Simulation summary

We ran PBEsol on C2Hf3N (No. 12) (biaxial ε_∥ = +2.25%, (010) plane) and found that its N(E) within ~0.4 eV of E_F is 0.201 states/eV per atom, its E_strained − E_unstrained is 21.46 meV per atom and its avg. in-plane stress (+ = tension) is 12.44 GPa.

When Na5MnSO2 (P4/mmm) is calculated with PBE, the volume is 19.7 A^3/atom.